DFT results

formula & system & theory & remark & shortest lattice parameter of the pseudocubic cell [Å] & intermediate pseudocubic lattice constant [Å] & longest pseudocubic lattice parameter [Å] \\
\hline
tetragonal (P42/nmc) Hf0.5Zr0.5O2:Ba with Ba at a cation-site fraction of 9.38% and compensating V_O at an O-site fraction of 4.69% & fully relaxed Zr15Hf14Ba3O61 supercell, one special quasi-random structure & DFT-LDA & not checked against measurements; the tetragonal cell is distorted, and is tetragonal only on average & 5.105 & 5.106 & 5.111 \\
monoclinic P21/c HfO2 co-doped with Si (3.12%) and Sn (3.12%) on the cation sublattice & fully relaxed Hf30SiSnO64 supercell, one special quasi-random structure & HSE & not checked against measurements & 5.115 & 5.135 & 5.331 \\